1. orthorhombic SrCoSi2 (No. 63): r2SCAN meta-GGA states at the Fermi level per eV per atom of its element (Sr 4d) 0.30, states at the Fermi level per eV per atom of its element (Co 3d) 0.73, states at the Fermi level per eV per atom of its element (Si 3p) 0.25
2. trigonal Zr2Co3CuAl2 (No. 156): r2SCAN meta-GGA net magnetic moment 0.00 μB per atom
3. hexagonal ordered CaMg1.5Zn0.5 (No. 194): r2SCAN meta-GGA resistivity times mean free path along worst axis 19.0 ×10⁻¹⁶ Ω m²
4. orthorhombic Mg5CrRh6 (No. 71): r2SCAN meta-GGA elastic constant (C44) 85.2 GPa, elastic constant (C55) 57.0 GPa, elastic constant (C66) 85.9 GPa
5. rhombohedral ScMg2Cu9 (No. 166): r2SCAN meta-GGA mean Bader charge (Sc) 1.63 e, mean Bader charge (Mg) 1.56 e, mean Bader charge (Cu) -0.53 e
6. rhombohedral LiGeCl3 (No. 160): r²SCAN+rVV10 hole mass (in the ab plane) 3.6 m_e, hole mass (along c) 7.8 m_e
7. Y2Ag2Sn (P4/mbm), 119Sn Mössbauer spectrum: r2SCAN meta-GGA isomer shift against CaSnO3 or SnO2 (Sn) 1.86 mm/s, quadrupole splitting (Sn) -0.49 mm/s, field gradient Vzz (Sn) 5.94 ×10²¹ V/m², field gradient's asymmetry (Sn) 0.00
8. rhombohedral LaPdCuZn (No. 160): r2SCAN meta-GGA formation energy -0.51 eV per atom
9. orthorhombic LiUSn2S5 (No. 36): r²SCAN+rVV10 nearest neighbours (Li–S) 2.39 Å, nearest neighbours (U–S) 2.60 Å, nearest neighbours (Sn–S) 2.61 Å
10. hexagonal La3RhAg2In3 (No. 189): r2SCAN meta-GGA (remark: metallic, and in good metals electrons carry most of the heat) bulk over shear modulus 3.04, longitudinal sound speed 3.49 km/s, transverse sound speed 1.67 km/s, mean sound speed 1.88 km/s, Debye temperature 191 K, minimum lattice thermal conductivity 0.44 W/(m K)
11. Li7Mn5O12 (P-1): r²SCAN+U energy above hull 23 meV/atom, density 4.10 g/cm³
12. monoclinic CaMoF6 (No. 12): r²SCAN+U calculated least direct gap 1.98 eV